Calculated properties

Compound & System & Method & Remark & Direction-averaged optical permittivity \\
\hline
Hf$_{0.75}$Zr$_{0.25}$O$_2$:Ca (6.25 cat%) in the monoclinic P21/c phase with compensating V_O on 3.12% of sites & unstressed, disorder represented by a single Hf$_{23}$Zr$_7$Ca$_2$O$_{62}$ quasirandom cell & LDA & not checked against measurements & 4.92 \\
Hf$_{0.25}$Zr$_{0.75}$O$_2$:Ti (Pca2₁, Ti on 6.25% of cation sites) & unstressed, disorder represented by a single Zr$_{23}$Hf$_7$Ti$_2$O$_{64}$ quasirandom cell & HSE06 & not checked against measurements & 4.69 \\
Pca2_1 HfO$_2$ with 12.5 cat.% La filling consecutive cation layers one by one along the a axis and compensating V_O on 3.12% of O sites & fully relaxed Hf$_{28}$La$_4$O$_{62}$ supercell & PBEsol & not checked against measurements & 5.06 \\
Sr/Nb co-doped tetragonal HfO$_2$ (P42/nmc) with 3.12% Sr and 6.25% Nb on the cation sites & unstressed, disorder represented by a single Hf$_{29}$Nb$_2$SrO$_{64}$ quasirandom cell & LDA & not checked against measurements; the tetragonal cell is distorted, and is tetragonal only on average & 5.29 \\
Pca2₁ ZrO$_2$ with Ga on 9.38% and V on 9.38% of the cation sites & unstressed, disorder represented by a single Zr$_{26}$Ga$_3$V$_3$O$_{64}$ quasirandom cell & PBEsol & not checked against measurements & 5.75 \\
t-ZrO$_2$:Pr (P42/nmc) with 18.8% Pr on the cation sublattice and 4.69% charge-compensating V_O on the O sublattice & unstressed, disorder represented by a single Zr$_{26}$Pr$_6$O$_{61}$ quasirandom cell & HSE06 & not checked against measurements; the tetragonal cell is distorted, and is tetragonal only on average; nearer to cubic than to tetragonal & 4.56 \\
P42/nmc-phase HfO$_2$ whose cation sites are 6.25% La and whose anion sites are 3.12% H & unstressed, disorder represented by a single Hf$_{30}$La$_2$O$_{62}$H$_2$ quasirandom cell & r2SCAN+rVV10 & not checked against measurements; the tetragonal cell is distorted, and is tetragonal only on average & 4.77 \\
strontium-doped Hf$_{0.25}$Zr$_{0.75}$O$_2$ in the polar Pca2_1 phase, Sr on 6.25% of cation sites with compensating V_O on 3.12% of O sites & unstressed, disorder represented by a single Zr$_{23}$Hf$_7$Sr$_2$O$_{62}$ quasirandom cell & r2SCAN & not checked against measurements & 4.83 \\